Simulation summary

formula, symmetry, theory, result
intermetallic TiAg₂, "P4/nmm, tetragonal", HISS, G_VRH 43.16 GPa; VRH-averaged elastic modulus E 113.3 GPa; elastic stiffness c11 208.1 GPa; elastic stiffness c12 30.24 GPa; elastic stiffness c13 75.94 GPa; elastic stiffness c33 130.9 GPa
HgMg₄S₂Te₃, "R3m, rhombohedral", MACE-MPA-0 (machine-learned potential), G_VRH 14.61 GPa; VRH-averaged elastic modulus E 39.21 GPa; elastic stiffness c11 65.59 GPa; elastic stiffness c12 32.93 GPa; elastic stiffness c13 26.88 GPa; elastic stiffness c33 67.60 GPa
Fr₂Na₃Br₂Cl₃, "Cm, monoclinic", DFT-PBEsol, G_VRH 8.03 GPa; VRH-averaged elastic modulus E 20.94 GPa; ω_max(Γ) of the simulation cell 195.3 cm-1; mixing energy relative to Fr₂Na₃Br₅ and Fr₂Na₃Cl₅ in the C2/m structure 2.246 meV per atom; Poisson's ratio (Hill) 0.303; longitudinal sound velocity vl (polycrystalline) 2.655 km s⁻¹
Al₅Bi₃Se₃ (aluminum bismuth selenide), "Pmm2, orthorhombic", DFT-PBEsol, G_VRH 15.76 GPa; VRH-averaged elastic modulus E 40.13 GPa; Poisson's ratio (Hill) 0.273; longitudinal sound velocity vl (polycrystalline) 3.155 km s⁻¹; shear sound speed (polycrystalline) 1.762 km s⁻¹; θD from elastic constants 188.6 K
intermetallic V₆NbMo, "Amm2, orthorhombic", MACE-MPA-0 (machine-learned potential), G_VRH 30.38 GPa; VRH-averaged elastic modulus E 86.54 GPa; Poisson's ratio (Hill) 0.424; longitudinal sound velocity vl (polycrystalline) 5.673 km s⁻¹; shear sound speed (polycrystalline) 2.056 km s⁻¹; θD from elastic constants 286.5 K
intermetallic NiCu₂Al₄, "I4/mmm, tetragonal", MACE-MPA-0 (machine-learned potential), G_VRH 47.94 GPa; VRH-averaged elastic modulus E 127.1 GPa; elastic stiffness c11 165.6 GPa; elastic stiffness c12 99.66 GPa; elastic stiffness c13 105.5 GPa; elastic stiffness c33 145.7 GPa
Sr₂CaWO₆ (strontium calcium tungsten oxide), "C2/m, monoclinic", hybrid DFT (HSE06), G_VRH 56.50 GPa; VRH-averaged elastic modulus E 147.2 GPa; ω_max(Γ) of the simulation cell 842.9 cm-1; Poisson's ratio (Hill) 0.302; longitudinal sound velocity vl (polycrystalline) 5.798 km s⁻¹; shear sound speed (polycrystalline) 3.087 km s⁻¹
Sc₂AlN₃ (scandium aluminum nitride), "Pmmn, orthorhombic", PET-OMAD-S (machine-learned potential), G_VRH 153.3 GPa; VRH-averaged elastic modulus E 372.0 GPa; Poisson's ratio (Hill) 0.213; longitudinal sound velocity vl (polycrystalline) 9.894 km s⁻¹; shear sound speed (polycrystalline) 5.972 km s⁻¹; θD from elastic constants 905.4 K
Cs2PdH6, Fm-3m, DFT (LDA), G_VRH 5.49 GPa; VRH-averaged elastic modulus E 14.80 GPa; elastic stiffness c11 23.17 GPa; elastic stiffness c12 12.95 GPa; elastic stiffness c44 5.75 GPa
MoPd, Pmma, PET-OMAD-S (machine-learned potential), G_VRH 104.3 GPa; VRH-averaged elastic modulus E 274.5 GPa; Poisson's ratio (Hill) 0.316; longitudinal sound velocity vl (polycrystalline) 5.824 km s⁻¹; shear sound speed (polycrystalline) 3.019 km s⁻¹; θD from elastic constants 410.8 K
Cs₂Na₃H₅ (cesium sodium hydride), "C2/m, monoclinic", PET-MAD-S 1.6 (machine-learned potential), G_VRH 11.08 GPa; VRH-averaged elastic modulus E 26.36 GPa; Poisson's ratio (Hill) 0.190; longitudinal sound velocity vl (polycrystalline) 3.231 km s⁻¹; shear sound speed (polycrystalline) 1.999 km s⁻¹; θD from elastic constants 240.4 K
Cs₂TlCl₃ (cesium thallium chloride), "Immm, orthorhombic", DFT-PBEsol, G_VRH 7.01 GPa; VRH-averaged elastic modulus E 18.49 GPa; Poisson's ratio (Hill) 0.319; longitudinal sound velocity vl (polycrystalline) 2.491 km s⁻¹; shear sound speed (polycrystalline) 1.286 km s⁻¹